crystal  system  method  remark  result
amorphous In-Ga-Zn-O (In:Ga:Zn = 4:1:1)  O atom (bonded to 1 In, 1 Ga and 1 Zn at 1.82 to 2.11 Å), defect-free, quenched sample 5  LAK on r2SCAN geometries  such values missed their lab check; a learned potential made the glass  quadrupole coupling C_Q of ¹⁷O 4.26 MHz
amorphous In-Ga-Zn-O (In:Ga:Zn = 2:1:3)  O atom (bonded to 1 In and 3 Zn at 1.94 to 2.13 Å), defect-free, quenched sample 6  LAK on r2SCAN geometries  such values missed their lab check; a learned potential made the glass  quadrupole coupling C_Q of ¹⁷O 1.45 MHz
gallium zinc oxide (amorphous, 2 Ga per 1 Zn)  O atom (bonded to 2 Ga and 1 Zn; 3.02 Å from the defect) at an O vacancy with one H 3.4 Å away (charge +1; as H on metal; the missing O was bonded to 2 Ga and 1 Zn; the metals nearest to the vacant site are Ga at 1.7 Å, Ga at 2.0 Å, Zn at 2.1 Å, Ga at 3.3 Å and Zn at 3.4 Å)  LAK on r2SCAN geometries  such values missed their lab check; a learned potential made the glass  quadrupole coupling C_Q of ¹⁷O 4.51 MHz
amorphous In-Ga-Zn oxide (In:Ga:Zn = 1:1:4)  O atom (bonded to 2 In and 2 Zn; 3.43 Å from the defect) at an O vacancy holding one H (charge -1; as H on metal; the missing O was bonded to 1 In and 2 Zn; nearest metals Zn at 1.6 Å, Zn at 1.8 Å, In at 1.8 Å, In at 2.8 Å and Zn at 2.8 Å)  LAK on r2SCAN geometries  such values missed their lab check; a learned potential made the glass; metals trap two of the electrons, and in HSE06 such forms are almost never as stable as charge +1  quadrupole coupling C_Q of ¹⁷O -2.85 MHz
amorphous In-Ga-Zn-O (In:Ga:Zn = 1:1:2)  O atom (bonded to 1 In, 1 Ga and 1 Zn; 3.71 Å from the defect) at interstitial H (charge -1; as a hydroxyl; nearest metals Ga at 2.3 Å, Zn at 2.5 Å, Ga at 2.5 Å, Ga at 2.8 Å and Zn at 3.0 Å)  r2SCAN  such values missed their lab check; a learned potential made the glass; metals trap two of the electrons, and in HSE06 such forms are almost never as stable as charge +1; includes a lasting rearrangement of the glass; the sign means little, as η is near 1  quadrupole coupling C_Q of ¹⁷O 5.67 MHz; field-gradient asymmetry η 0.95
amorphous In-Zn oxide (In:Zn = 1:3)  O atom (bonded to 2 In and 2 Zn; 2.45 Å from the defect) at an O vacancy with one H 4.1 Å away (charge -1; as H on metal; the missing O was bonded to 1 In and 3 Zn; the metals nearest to the vacant site are In at 1.4 Å, Zn at 1.8 Å, Zn at 2.1 Å, Zn at 2.7 Å and Zn at 3.3 Å)  HSE06 on r2SCAN geometries  such values missed their lab check; a learned potential made the glass; it may ionize in a larger cell; metals trap two of the electrons, and in HSE06 such forms are almost never as stable as charge +1; the sign means little, as η is near 1  quadrupole coupling C_Q of ¹⁷O -1.67 MHz
amorphous In-Ga-Zn oxide (In:Ga:Zn = 2:1:2)  O atom (bonded to 2 In and 1 Zn; 3.11 Å from the defect) at interstitial H (charge -1; as H on metal; nearest metals Zn at 1.6 Å, Ga at 2.9 Å, In at 3.0 Å, Zn at 3.0 Å and In at 3.5 Å)  LAK on r2SCAN geometries  such values missed their lab check; a learned potential made the glass; usually not the lowest form at this charge  quadrupole coupling C_Q of ¹⁷O 5.64 MHz
am-InGaZnO4  O atom (bonded to 1 In and 3 Zn; 2.80 Å from the defect) at an O vacancy holding one H (charge -1; as H on metal; the missing O was bonded to 3 In and 1 Zn; nearest metals In at 1.7 Å, Zn at 1.7 Å, In at 2.1 Å, In at 2.5 Å and Ga at 3.6 Å)  LAK on r2SCAN geometries  such values missed their lab check; a learned potential made the glass; it may ionize in a larger cell; metals trap two of the electrons, and in HSE06 such forms are almost never as stable as charge +1  quadrupole coupling C_Q of ¹⁷O 2.81 MHz
gallium zinc oxide (amorphous, 5 Ga per 1 Zn)  O atom (bonded to 3 Ga at 1.85 to 1.91 Å), defect-free, quenched sample 4  LAK on r2SCAN geometries  such values missed their lab check; a learned potential made the glass  quadrupole coupling C_Q of ¹⁷O 5.13 MHz
am-In2O3  O atom (bonded to 3 In at 2.06 to 2.13 Å), defect-free, quenched sample 7  LAK on r2SCAN geometries  such values missed their lab check; a learned potential made the glass  quadrupole coupling C_Q of ¹⁷O 1.81 MHz
amorphous In-Ga-Zn-O (In:Ga:Zn = 1:3:6)  O atom (bonded to 3 Zn; 2.80 Å from the defect) at an O vacancy holding one H (charge -1; as H on metal; the missing O was bonded to 1 Ga and 3 Zn; nearest metals Zn at 1.5 Å, Ga at 1.7 Å, Zn at 2.0 Å, Zn at 2.3 Å and Ga at 3.4 Å)  r2SCAN  such values missed their lab check; a learned potential made the glass; metals trap two of the electrons, and in HSE06 such forms are almost never as stable as charge +1  quadrupole coupling C_Q of ¹⁷O 4.39 MHz; field-gradient asymmetry η 0.08
indium gallium oxide (amorphous, 1 In per 1 Ga)  O atom (neighbours Ga at 1.83 Å (which has 5 O), Ga at 1.88 Å (5 O), Ga at 1.99 Å (6 O); 2.65 Å from the defect) at interstitial H (charge -1; as H on metal; nearest metals Ga at 1.5 Å, In at 2.3 Å, Ga at 3.2 Å, In at 3.3 Å and Ga at 3.3 Å)  r2SCAN  such values missed their lab check; a learned potential made the glass; usually not the lowest form at this charge  quadrupole coupling C_Q of ¹⁷O 4.37 MHz; field-gradient asymmetry η 0.68
amorphous In-Ga-Zn oxide (In:Ga:Zn = 1:2:1)  O atom (bonded to 2 Ga and 1 Zn; 3.11 Å from the defect) at an O vacancy with one H 3.5 Å away (charge -1; as H on metal; the missing O was bonded to 1 In and 2 Ga; the metals nearest to the vacant site are In at 1.5 Å, Ga at 1.7 Å, In at 2.6 Å, Ga at 2.9 Å and Ga at 3.2 Å)  r2SCAN  such values missed their lab check; a learned potential made the glass; metals trap two of the electrons, and in HSE06 such forms are almost never as stable as charge +1  quadrupole coupling C_Q of ¹⁷O 4.05 MHz; field-gradient asymmetry η 0.86
amorphous In-Ga-Zn-O (In:Ga:Zn = 1:4:1)  O atom (bonded to 1 In, 1 Ga and 2 Zn at 1.92 to 2.22 Å), defect-free, quenched sample 3  LAK on r2SCAN geometries  such values missed their lab check; a learned potential made the glass; the sign means little, as η is near 1  quadrupole coupling C_Q of ¹⁷O -1.78 MHz
indium gallium oxide (amorphous, 2 In per 1 Ga)  O atom (bonded to 2 In and 1 Ga; 3.87 Å from the defect) (the higher in coupling of 2 such) at interstitial H (charge +1; as a hydroxyl; nearest metals In at 2.5 Å, In at 2.6 Å, In at 2.7 Å, In at 2.7 Å and Ga at 3.2 Å)  LAK on r2SCAN geometries  such values missed their lab check; a learned potential made the glass; the sign means little, as η is near 1  quadrupole coupling C_Q of ¹⁷O 4.20 MHz
amorphous In-Ga-Zn-O (In:Ga:Zn = 2:3:1)  O atom (bonded to 3 Ga; 2.56 Å from the defect) at an O vacancy holding one H (charge -1; as H on metal; the missing O was bonded to 1 In and 2 Ga; nearest metals Ga at 1.7 Å, In at 1.8 Å, Ga at 2.1 Å, Ga at 3.0 Å and Ga at 3.5 Å)  r2SCAN  such values missed their lab check; a learned potential made the glass; the structure isn't a minimum in HSE06; metals trap two of the electrons, and in HSE06 such forms are almost never as stable as charge +1; includes a lasting rearrangement of the glass  quadrupole coupling C_Q of ¹⁷O 4.82 MHz; field-gradient asymmetry η 0.36
indium zinc oxide (amorphous, 2 In per 1 Zn)  O atom (bonded to 3 In and 1 Zn; 2.97 Å from the defect) at interstitial H (charge -1; as a hydroxyl; nearest metals In at 2.4 Å, In at 2.7 Å, In at 2.7 Å, In at 2.8 Å and Zn at 2.8 Å)  LAK on r2SCAN geometries  such values missed their lab check; a learned potential made the glass; the structure isn't a minimum in HSE06; it may ionize in a larger cell; metals trap two of the electrons, and in HSE06 such forms are almost never as stable as charge +1  quadrupole coupling C_Q of ¹⁷O -1.69 MHz
amorphous Ga-Zn oxide (Ga:Zn = 1:2)  O atom (bonded to 1 Ga and 3 Zn at 1.86 to 2.05 Å), defect-free, quenched sample 6  r2SCAN with semicore states  such values missed their lab check; a learned potential made the glass  quadrupole coupling C_Q of ¹⁷O -3.16 MHz
indium gallium oxide (amorphous, 1 In per 5 Ga)  O atom (bonded to 3 Ga at 1.83 to 2.00 Å), defect-free, quenched sample 6  LAK on r2SCAN geometries  such values missed their lab check; a learned potential made the glass  quadrupole coupling C_Q of ¹⁷O 5.58 MHz
amorphous Ga-Zn oxide (Ga:Zn = 1:1)  O atom (bonded to 2 Ga and 1 Zn; 3.12 Å from the defect) at an O vacancy (charge +2; the missing O was bonded to 2 Ga and 1 Zn; nearest metals Ga at 2.7 Å, Ga at 3.2 Å, Ga at 3.3 Å, Zn at 3.4 Å and Ga at 3.5 Å)  r2SCAN  such values missed their lab check; a learned potential made the glass; includes a lasting rearrangement of the glass  quadrupole coupling C_Q of ¹⁷O 4.42 MHz; field-gradient asymmetry η 0.31
amorphous In-Ga-Zn-O (In:Ga:Zn = 1:3:2)  O atom (bonded to 1 In, 1 Ga and 2 Zn; 2.63 Å from the defect) at interstitial H (charge -1; as H on metal; nearest metals Ga at 1.8 Å, In at 2.1 Å, Ga at 2.5 Å, Zn at 2.6 Å and Ga at 2.6 Å)  HSE06 on r2SCAN geometries  such values missed their lab check; a learned potential made the glass; usually not the lowest form at this charge  quadrupole coupling C_Q of ¹⁷O 1.93 MHz
amorphous In-Ga oxide (In:Ga = 1:2)  O atom (bonded to 1 In and 3 Ga; 2.75 Å from the defect) at an O vacancy (charge 0; the missing O was bonded to 3 In and 1 Ga; nearest metals In at 1.7 Å, Ga at 2.1 Å, In at 2.3 Å, In at 2.4 Å and Ga at 3.0 Å)  LAK on r2SCAN geometries  such values missed their lab check; a learned potential made the glass  quadrupole coupling C_Q of ¹⁷O -1.53 MHz
amorphous In-Zn oxide (In:Zn = 5:1)  O atom (bonded to 3 In at 2.09 to 2.19 Å) (the lower in coupling of 2 such), defect-free, quenched sample 7  LAK on r2SCAN geometries  such values missed their lab check; a learned potential made the glass  quadrupole coupling C_Q of ¹⁷O -2.51 MHz
amorphous In-Ga-Zn oxide (In:Ga:Zn = 3:2:1)  O atom (bonded to 2 In and 1 Ga; 3.40 Å from the defect) at interstitial H (charge -1; as a hydroxyl; nearest metals Ga at 2.3 Å, Ga at 2.6 Å, Zn at 2.6 Å, Ga at 2.7 Å and In at 2.9 Å)  HSE06 on r2SCAN geometries  such values missed their lab check; a learned potential made the glass; it may ionize in a larger cell; metals trap two of the electrons, and in HSE06 such forms are almost never as stable as charge +1  quadrupole coupling C_Q of ¹⁷O 3.90 MHz
gallium zinc oxide (amorphous, 1 Ga per 5 Zn)  O atom (bonded to 1 Ga and 2 Zn at 1.82 to 1.91 Å), defect-free, quenched sample 5  LAK on r2SCAN geometries  such values missed their lab check; a learned potential made the glass  quadrupole coupling C_Q of ¹⁷O 4.69 MHz
amorphous In-Zn oxide (In:Zn = 1:5)  O atom (bonded to 1 In and 3 Zn; 3.66 Å from the defect) at an O vacancy with one H 3.5 Å away (charge -1; as H on metal; the missing O was bonded to 1 In and 3 Zn; the metals nearest to the vacant site are In at 1.6 Å, Zn at 1.9 Å, Zn at 2.6 Å, Zn at 2.6 Å and Zn at 3.0 Å)  LAK on r2SCAN geometries  such values missed their lab check; a learned potential made the glass; metals trap two of the electrons, and in HSE06 such forms are almost never as stable as charge +1; includes a lasting rearrangement of the glass  quadrupole coupling C_Q of ¹⁷O 3.06 MHz
amorphous In-Ga-Zn-O (In:Ga:Zn = 3:1:1)  O atom (bonded to 3 In and 1 Zn; 3.39 Å from the defect) at interstitial H (charge -1; as H on metal; nearest metals Zn at 1.6 Å, In at 2.0 Å, In at 2.7 Å, Ga at 3.1 Å and In at 3.4 Å)  r2SCAN  such values missed their lab check; a learned potential made the glass; usually not the lowest form at this charge; the sign means little, as η is near 1  quadrupole coupling C_Q of ¹⁷O 1.39 MHz; field-gradient asymmetry η 0.94